Calculated properties

Al4B4N4As3P (space group P-6m2)
functional: hybrid DFT (HSE06)
remark: doubtful: it includes the strain energy of another functional's geometry
enthalpy of mixing ΔH_mix from the P-6m2 end members AlBNAs and AlBNP: -3.091 meV/atom